Computed values

We ran r²SCAN on tetragonal Sc2CuAg (P4/mmm) and found that its nearest neighbours (Sc–Ag) is 2.89 Å and its nearest neighbours (Sc–Cu) is 2.89 Å.
When Ba6Te3SeS2 (C2/m) is calculated with r²SCAN+rVV10, the nearest neighbours (Ba–S) is 3.26 Å, the nearest neighbours (Ba–Se) is 3.31 Å and the nearest neighbours (Ba–Te) is 3.43 Å.
We ran r²SCAN on orthorhombic Ba3In4 (Immm) and found that its nearest neighbours (In–In) is 2.87 Å and its nearest neighbours (Ba–In) is 3.64 Å.
When hexagonal AgAuZn (P-6m2) is calculated with r²SCAN, the nearest neighbours (Au–Zn) is 2.57 Å and the nearest neighbours (Ag–Ag) is 2.89 Å.
When orthorhombic RhPd14In (Amm2) is calculated with r²SCAN, the nearest neighbours (Pd–In) is 2.76 Å, the nearest neighbours (Pd–Pd) is 2.76 Å and the nearest neighbours (Rh–Pd) is 2.76 Å.
When tetragonal LaPd9In2 (P4/mmm) is calculated with r²SCAN, the nearest neighbours (Pd–Pd) is 2.79 Å, the nearest neighbours (Pd–In) is 2.80 Å and the nearest neighbours (La–Pd) is 2.90 Å.
When orthorhombic Rb2PtRh2S4 (Fmmm) is calculated with r²SCAN, the nearest neighbours (Rh–S) is 2.34 Å, the nearest neighbours (Pt–S) is 2.35 Å and the nearest neighbours (Rb–S) is 3.53 Å.
When tetragonal CdUMoO6 (P42nm) is calculated with r²SCAN+U, the nearest neighbours (Mo–O) is 1.99 Å, the nearest neighbours (U–O) is 2.06 Å and the nearest neighbours (Cd–O) is 2.22 Å.
We ran r²SCAN on hexagonal Ru4Ir3 (P63/m) and found that its nearest neighbours (Ru–Ru) is 2.65 Å and its nearest neighbours (Ru–Ir) is 2.66 Å.
When trigonal BaCaAu2Zn2 (P-3m1) is calculated with r²SCAN, the nearest neighbours (Au–Zn) is 2.65 Å, the nearest neighbours (Ca–Zn) is 3.12 Å and the nearest neighbours (Ba–Au) is 3.57 Å.
We ran r²SCAN+rVV10 on H (P63/mmc) and found that its nearest neighbours (H–H) is 0.74 Å.
When rhombohedral HgNi2TeO6 (R3) is calculated with r²SCAN+U, the nearest neighbours (Te–O) is 1.93 Å, the nearest neighbours (Ni–O) is 2.04 Å and the nearest neighbours (Hg–O) is 2.19 Å.